Computed values

substrate-free ZrO2 film 10 cation layers thick, cut parallel to the (-111) plane of the monoclinic P21/c crystal, uncovered surfaces
functional: r²SCAN+rVV10
remark: not checked against measurements; the k-mesh can miss a band edge
ionisation energy (mean of both faces): 6.85 eV
electron affinity (mean of both faces): 3.01 eV
computed band gap (counting any surface states): 3.85 eV

polar o-phase (Pca21) HfO2 (001) film with 6 layers of metal ions and vacuum on both sides, clean slab at +1.5% equibiaxial strain, polar axis along [001], surfaces named for the initial (as-cut) polarization direction
functional: HSE06 on r²SCAN+rVV10 geometries
remark: not checked against measurements; the film left that phase as it relaxed, and what it became depends on the search; the k-mesh can miss a band edge
ionisation energy (polarization's positive face): 7.99 eV
ionisation energy (polarization's negative face): 7.99 eV
electron affinity (polarization's positive face): 2.73 eV
electron affinity (polarization's negative face): 2.72 eV
computed band gap (counting any surface states): 5.26 eV